{"compound": "MoNbTi₂O₈", "space_group": "C2/m", "system": "-2% biaxial strain in the (010) plane", "method": "GGA-PBE", "density of states within about 0.4 eV of the Fermi level [states/eV per atom]": 0.398, "spin polarisation near the Fermi level [%]": 25.51, "largest spin moment on one atom [μB]": 1.372}
{"compound": "W₂MoReTe₈", "space_group": "Pm", "method": "GGA-PBE", "density of states within about 0.4 eV of the Fermi level [states/eV per atom]": 0.373}
{"compound": "TiV3O8", "space_group": "P2/m", "system": "-0.75% biaxial strain in the (001) plane", "method": "revPBE", "density of states within about 0.4 eV of the Fermi level [states/eV per atom]": 0.418, "spin polarisation near the Fermi level [%]": 91.61, "largest spin moment on one atom [μB]": 1.140}
{"compound": "Nb₂Mo₂S₇Se", "space_group": "P3m1", "method": "PBE+D3(BJ)", "density of states within about 0.4 eV of the Fermi level [states/eV per atom]": 0.368}
{"compound": "AgCuIn", "space_group": "Cm", "system": "+2% biaxial strain in the (001) plane", "method": "PBE+D3", "density of states within about 0.4 eV of the Fermi level [states/eV per atom]": 0.238}
{"compound": "MoVSn2Se8", "space_group": "Pm", "method": "rev-vdW-DF2", "density of states within about 0.4 eV of the Fermi level [states/eV per atom]": 0.406}
{"compound": "ordered Hf₀.₂₅Ti₀.₇₅Si₂", "space_group": "Amm2", "method": "GGA-PBE", "density of states within about 0.4 eV of the Fermi level [states/eV per atom]": 0.288}
{"compound": "TaNb₅As₃P₃", "space_group": "Cm", "system": "+1.2% shear strain between [010] and [001]", "method": "GGA-PBE", "density of states within about 0.4 eV of the Fermi level [states/eV per atom]": 0.282}
{"compound": "FeCoSi₄", "space_group": "Fd3̄m", "method": "r²SCAN", "density of states within about 0.4 eV of the Fermi level [states/eV per atom]": 0.529, "energy relative to the R-3m order [meV/atom]": 0.564}
{"compound": "Cr₂WMoN₄", "space_group": "P3m1", "system": "P3m1 order with 9% unlike pairs", "method": "LDA", "density of states within about 0.4 eV of the Fermi level [states/eV per atom]": 0.586}
{"compound": "TiNb₇N₈", "space_group": "Cmmm", "method": "r²SCAN", "density of states within about 0.4 eV of the Fermi level [states/eV per atom]": 0.429}
{"compound": "TiNbN₂", "space_group": "Imma", "method": "GGA-PBE", "density of states within about 0.4 eV of the Fermi level [states/eV per atom]": 0.462}
{"compound": "Mg10TlGa", "space_group": "C2", "system": "-1.5% biaxial strain in the (001) plane", "method": "PBE+D3", "density of states within about 0.4 eV of the Fermi level [states/eV per atom]": 0.393}
{"compound": "HgBa₂Ca₂Mn₃O₈", "space_group": "P4/mmm", "method": "LDA", "density of states within about 0.4 eV of the Fermi level [states/eV per atom]": 0.347, "spin polarisation near the Fermi level [%]": -0.35, "largest spin moment on one atom [μB]": 2.864}
{"compound": "Ni₂AgIn", "space_group": "P6̄m2", "system": "+3% biaxial strain in the (0001) plane", "method": "r²SCAN", "density of states within about 0.4 eV of the Fermi level [states/eV per atom]": 0.688}
{"compound": "Nb₂WSnSe₈", "space_group": "Imm2", "method": "GFN1-xTB (tight binding)", "remark": "doubtful: it relaxed to a cell whose proportions differ from the given one's by over 8%", "density of states within about 0.4 eV of the Fermi level [states/eV per atom]": 0.749}